DFT results

At the DFT-HSE06 level, Sc6O [P-31m] (-1.5% uniaxial strain along [0001]) shows a density of states within about 0.2 eV of the Fermi level of 1.067 states/eV per atom, an energy relative to the unstrained cell of 2.053 meV/atom and a uniaxial stress, positive in tension of -2.015 GPa.

At the DFT-PBEsol level, Al3InPAsSb2 [Amm2] shows a mean electron mass of 0.12 electron masses.

At the DFT (LDA) level, MgTiIrRh [F-43m] shows an energy of formation of -0.78 eV per atom.

At the DFT-PBEsol level, orthorhombic YPtNi [Imma, no. 74] shows a lowest optical phonon at the zone centre (negative if imaginary) of 65.70 cm⁻¹, an electron-phonon coupling constant λ of 0.195 and an electrons' mean free path at 300 K of 8.438 nm.